DFT results

Task: estimate the r²SCAN result for an O atom (bonded to 1 Ga and 2 Zn; 2.85 Å from the defect) at an O vacancy (charge 0; the missing O was bonded to 1 In, 1 Ga and 1 Zn; nearest metals Ga at 1.7 Å, Zn at 1.7 Å, In at 2.2 Å, In at 3.0 Å and Zn at 3.3 Å) in In-Ga-Zn oxide (amorphous, 2:1:3 metal atomic ratio) (remark: not checked against measurements; a learned potential made the glass; with the core hole its sign may differ).
Answer: O 1s binding energy shift in the initial-state approximation, relative to the O mean in the pristine film -0.12 eV and O 1s binding energy shift without final-state effects, relative to the same atom in the absence of the defect -0.02 eV

Q: What does RPBE on r2SCAN geometries give for Y diffusion via vacancies in OsAl in Pm-3m, cubic (Os-substitutional, in a pair with V_Os, rich limits at Δμ_i = 0 or zero vacancy formation energy, whichever is reached first, without other compounds) (remark: the same calculation in r2SCAN missed its lab check; an upper bound; diffusion in real samples may be far faster)?
A: The E_a for diffusion, equilibrium c_v, Os-rich is 3.69 eV and the E_a for diffusion, equilibrium c_v, Al-rich is 2.96 eV.

Task: estimate the RPBE result for a Si dangling bond (backed by one Ge, one O and one Si) near the interface of SiO2 on Si0.5Ge0.5(001) strained to Si (0.7 Å into the Si0.5Ge0.5 from interface 2, total charge 0, reaction: Si• + H2 → Si-H + H) (remark: one path at one site in one model; the same calculation in HSE06 missed its lab check).
Answer: energy of the separated products relative to the separated reactants 1.46 eV

Task: estimate the HISS result for Cl on O's site in Cu2O in Pn-3m (net spin 0 μB at charge +1 and 1 μB at charge 0) (remark: it has rearranged away from the named sites; one charge is never the lowest (negative U)).
Answer: ΔQ (+1/0) 15.84 amu^½ Å and maximum ionic displacement between the +1 and 0 charge states 1.10 Å

Task: estimate the rev-vdW-DF2 on r2SCAN+rVV10 geometries result for one CO2 molecule in B-doped silica glass with B/Si = 4/15 (simulated as Si30B8O72) (min.-energy site, 1 cell, d(center–nearest atom) = 2.96 Å in pristine glass, min. contact d(O···B) = 2.79 Å) (remark: not checked against measurements; the glass is a bond-switching model).
Answer: E(host + dissolved gas) − E(host) − E(free gas) -0.45 eV

Task: estimate the r²SCAN result for a Ga dangling bond with two As and one O back-bond near the Al2O3/Ga-terminated GaAs(001) interface (0.8 Å into the GaAs from interface 1, the upper cation-terminated (001) face of GaAs against Al2O3, total charge 0, reaction: among the atoms of Ga-H + HF, a step that breaks Ga-H, Al-O, Al-O, O-Al and F-H and forms Ga-O, O-Al, O-Al, Al-F, Al-F, Al-O, Al-O and H-H) (remark: one path at one site in one model; a more direct path may be much lower; the start is hardly a minimum; not checked against measurements).
Answer: energy barrier from the initial state to the transition state 0.01 eV

Q: What does HSE give for interstitial Zn near the interface of amorphous SiO2 on amorphous InGaZnO4 (model 2) (0.7 Å into the amorphous SiO2 from interface 1, bonded to 4 O at charge +2, bonded to 4 O at charge 0) (remark: one site in one model; one charge is only metastable; includes a wider rearrangement of the stack; this method missed its lab check; includes rebonding)?
A: The unrelaxed trap level (+1 → +2, initial-state geometry) above the valence band top of amorphous InGaZnO4 is 1.12 eV, the lattice relaxation energy following the vertical +1 → +2 transition is 2.26 eV and the ΔQ (+2/+1) is 21.5 amu^½ Å.

Q: What does transition-state theory on RPBE//r2SCAN+rVV10 give for the reaction O-Fe(C5H5)* + H2O → O-Fe(OH)* + CpH (co-reactant's ligand exchange; following O-H* + FeCp2 → O-Fe(C5H5)* + CpH; the grafted Fe is bonded to one O and one OH of the surface) on silanol-terminated SiO2(101) in the α-cristobalite structure, α_OH = 4.9 OH/nm² (single silanols only) (A = 1.63 nm² per surface cell) (remark: r2SCAN+rVV10 missed its lab check on barriers; this method's largest rise lies between other states)?
A: The base-10 logarithm of the rate constant (s⁻¹) at 100 °C, with an intermediate as the initial state is 4.1, the base-10 logarithm of the rate constant (s⁻¹) at 200 °C, with an intermediate as the initial state is 5.9, the base-10 logarithm of the rate constant (s⁻¹) at 300 °C, with an intermediate as the initial state is 7.0 and the base-10 logarithm of the rate constant (s⁻¹) at 400 °C, with an intermediate as the initial state is 7.8.

Q: What does GGA-PBEsol give for Ti diffusion along the Σ5 (210)[001] symmetric tilt grain boundary in fcc Rh (remark: the same calculation in r2SCAN missed its lab check)?
A: The Ti_Rh–V_Rh pair migration barrier along [001] is 1.28 eV, the Ti_Rh–V_Rh pair migration barrier along [1-20] is 1.64 eV, the Ti interstitial(cy) migration barrier along [001] is 0.98 eV and the Ti interstitial(cy) migration barrier along [1-20] is 1.30 eV.

Q: What does r²SCAN give for an O atom (bonded to 2 Ga and 1 Zn; 3.18 Å from the defect) at interstitial H (charge -1; as a hydroxyl; nearest metals Zn at 2.4 Å, Zn at 2.6 Å, Zn at 2.6 Å, Zn at 2.6 Å and Zn at 2.7 Å) in amorphous Ga-Zn-O with Ga:Zn = 1:2 (remark: not checked against measurements; a learned potential made the glass; metals trap two of the electrons, and in HSE06 such forms are almost never as stable as charge +1; includes a lasting rearrangement of the glass; without the cell's charged background, about 0.2 eV higher per unit of positive charge; with the core hole its sign may differ)?
A: The O 1s binding energy shift in the initial-state approximation, relative to the O mean in the pristine film is -0.20 eV and the O 1s binding energy shift without final-state effects, relative to the same atom in the absence of the defect is 0.06 eV.

Task: estimate the HSE result for a single indium vacancy near the interface of fully strained In0.5Ga0.5As on (001)-oriented InP (5.1 Å into the In0.5Ga0.5As from interface 1, site bonded to 4 As) (remark: one site in one model; the defect moves or rebonds away from this site; not converged with the cell's size; this method missed its lab check; includes rebonding).
Answer: ΔQ (+1/-2) 23.7 amu^½ Å

Q: What does DFT-LDA give for HfO2 + 6.25 at.% K (cation basis), orthorhombic Pbca, antipolar, with 4.69% of O sites empty to balance the dopant charge (zero stress, one Hf30K2O61 special quasirandom structure (SQS)) (remark: not checked against measurements; the polar phase is strongly distorted)?
A: The E − E_Pca2_1 is -28.4 meV per formula unit.

Q: What does HSE give for Na on Mg's site in MgZnSe2 in P-4m2 (an ordered alloy, with the pure elements as reservoirs) (remark: not checked against measurements)?
A: The formation energy (E_F = E_g/2) is 1.64 eV, the favoured charge state with the Fermi energy at the middle of the band gap is -1 e, the ΔE_f(q = +1) with the Fermi energy at the VBM is 2.11 eV and the ΔE_f(q = -1) with the Fermi energy at the VBM is 3.11 eV.

Q: What does rev-vdW-DF2//r2SCAN+rVV10 give for adsorbed aniline on the bare (110) face of GaP (not dissociated, surface concentration 0.80E14 cm-2) (remark: the same calculation in r2SCAN+rVV10 missed its lab check)?
A: The binding energy to the surface (negative if bound) is -1.28 eV.

Task: estimate the r²SCAN result for an O atom (bonded to 2 In and 2 Ga; 2.99 Å from the defect) at an O vacancy holding two H (charge 0; as two H on metals; the missing O was bonded to 2 In and 2 Ga; nearest metals Ga at 1.8 Å, In at 2.3 Å, Ga at 2.5 Å, In at 2.6 Å and Ga at 3.5 Å) in amorphous In-Ga oxide (In:Ga = 3:1) (remark: such values missed their lab check; a learned potential made the glass).
Answer: ¹⁷O quadrupolar coupling constant C_Q 3.16 MHz and EFG asymmetry parameter η 0.67

Q: What does r2SCAN ΔSCF on HSE06 geometries give for a Zn atom (bonded to 4 O at 1.89 to 1.99 Å; 2.2 Å from the defect's centre; 5.0 Å into the amorphous In3GaZn2O8 from the interface) at interstitial H (charge +1; 3.2 Å into the amorphous In3GaZn2O8 from the interface) in a stack of a-HfO2 on a-In3GaZn2O8 (remark: atoms' shifts narrowly missed their lab check; one small model of the interface)?
A: The Zn 2p core-level shift relative to the same atom in the defect-free structure is 0.51 eV.

Task: estimate the r²SCAN result for polar orthorhombic (Pca21) ZrO2 with Lu on 6.25% of the cation sites and compensating vacancies on 1.56% of the O sites ((111) film at +2% biaxial strain, one quasi-random Zr30Lu2O63 cell, uniform polarization reversal with the polar and spacer layers swapping roles) (remark: the same calculation in r2SCAN+rVV10 missed its lab check; real films switch at far lower fields).
Answer: intrinsic E_c from the steepest slope of the path (forward) 4.5 MV/cm and intrinsic coercive field from the maximum slope of the switching path, backward 3.8 MV/cm

Task: estimate the rev-vdW-DF2 on r2SCAN+rVV10 geometries result for the reaction Zn-O + H2O → Zn-OH + H-O of one molecule with one Zn-O bond in vitreous ZnSnO3 (attack on Zn in one ZnO4 unit, breaking a representative 2.06 Å bond to O with 3 Zn and 1 Sn neighbors at 86°, 109° and 118° to that bond) (remark: the same calculation in r2SCAN+rVV10 missed its lab check on reaction energies; a learned potential made the glass; other bonds change too; the search is unsure in glasses with a metal).
Answer: reaction energy ΔE referenced to the isolated molecule and the bare glass, negative if favorable 0.86 eV

Task: estimate the r²SCAN result for an O atom (bonded to 2 In, 1 Ga and 1 Zn; to 1 In, 1 Ga and 1 Zn without the defect; 3.95 Å from the defect) at an O vacancy (charge +2; the missing O was bonded to 1 In, 1 Ga and 1 Zn; nearest metals Ga at 1.9 Å, Zn at 2.1 Å, In at 3.0 Å, In at 3.1 Å and In at 3.4 Å) in amorphous In-Ga-Zn oxide (In:Ga:Zn = 1:2:1) (remark: not checked against measurements; a learned potential made the glass; the structure isn't a minimum in HSE06; includes a lasting rearrangement of the glass; without the cell's charged background, about 0.2 eV higher per unit of positive charge; with the core hole its sign may differ).
Answer: O 1s binding energy shift in the initial-state approximation, relative to the O mean in the pristine film 0.45 eV and O 1s binding energy shift without final-state effects, relative to the same atom in the absence of the defect 0.81 eV

Q: What does HSE06 on r2SCAN geometries give for an O atom (bonded to 1 In, 1 Ga and 1 Zn; to 2 In, 1 Ga and 1 Zn without the defect; 2.81 Å from the defect) at an O vacancy (charge +2; the missing O was bonded to 3 In; nearest metals In at 2.1 Å, In at 2.2 Å, In at 2.4 Å, Ga at 3.2 Å and In at 3.3 Å) in amorphous-phase InGaZnO4 (remark: such values missed their lab check; a learned potential made the glass; the sign means little, as η is near 1)?
A: The ¹⁷O quadrupolar coupling constant C_Q is -3.85 MHz.

Task: estimate the r2SCAN+rVV10 result for the etch step *NiBr + *Br → NiBr2(g) (the Ni is an adatom, and takes Br from the terrace) on NiAl(110) with 4.3 Br per nm² on the terrace (surface area of 0.92 nm² per cell) (remark: not checked against measurements; a structure isn't fully relaxed; the open-shell product is less sure).
Answer: energy change on desorption of the gaseous product 2.74 eV

Q: What does transition-state theory with Eckart tunneling on ωB97M-V//ωB97X-D3(BJ) give for the gas-phase protolysis W((CH3)3CN)2(N(CH3)2)2 + CH3OH → W((CH3)3CN)2(N(CH3)2)(CH3O) + HN(CH3)2 (remark: this method missed its lab check on rates)?
A: The log10 rate constant (cm3 molecule-1 s-1, 100 °C, high-P limit) is -16.6, the log10 rate constant (cm3 molecule-1 s-1, 200 °C, high-P limit) is -16.4, the log10 rate constant (cm3 molecule-1 s-1, 300 °C, high-P limit) is -16.2 and the log10 rate constant (cm3 molecule-1 s-1, 400 °C, high-P limit) is -16.0.

Q: What does r2SCAN-D4//ωB97X-D3(BJ) give for the gas-phase dissociative electron attachment e⁻ + Hf(OMe)4(OMe2) → Hf(OMe)4⁻ + Me2O (remark: not checked against measurements)?
A: The E_th (thermochemical, 0 K) is 1.08 eV.

Q: What does r2SCAN+rVV10 give for the reaction In-O + NH3 → In-NH2 + H-O of one molecule with one In-O bond in amorphous In2O3 (at one 2.15 Å bond picked as typical, with the attacked In bonded to 5 O, and the leaving O to 4 In at angles of 99°, 102° and 107° to the bond) (remark: barely checked against measurements; a learned potential made the glass; other bonds change too; probably about 0.2 eV too low, to judge by coupled cluster on molecules; the search is unsure in glasses with a metal; includes the molecule's move from another atom, where it may react more easily; next to no barrier is left with zero-point energy; the attacked bond doesn't fully break)?
A: The reaction barrier measured from the molecule's most stable state beside the bond is 0.02 eV.